DFT results

formula & space group & system & functional & DOS near E_F (about ±0.2 eV) [states/eV per atom] \\
\hline
HfSeTe & P3m1 & atomically thin sheet, 1-layer-thick film & PBE+D3(BJ) & 0.223 \\
rocksalt niobium monocarbide & Fm-3m & (1 1 0) facet, d_slab = 11.0 Å & DFT (PBEsol) & 0.385 \\